DFT results

* Ni8Re (space group I4/mmm, no. 139): PBEsol (remark: without LO-TO splitting) highest zone-center phonon frequency 301 cm⁻¹
* HgSnTe4Zn2 (space group I-4, no. 82): PET-OMAD-S (machine-learned potential) formation energy -0.19 eV per atom
* CaSe4W (space group I4_1/a, no. 88): PET-OMAD-S (machine-learned potential) elastic constant C44 11.45 GPa, highest zone-centre vibration of the computed cell 308.1 cm⁻¹, Poisson's ratio (Hill average) 0.359, longitudinal speed of sound in a polycrystal 3.034 km/s, transverse speed of sound in a polycrystal 1.425 km/s, elastic Debye temperature 159.9 K
* β-tungsten monoboride (space group Cmcm, no. 63): r2SCAN density of states within about 0.2 eV of the Fermi level 0.374 states/eV per atom, mean Fermi velocity 6.866 10⁵ m/s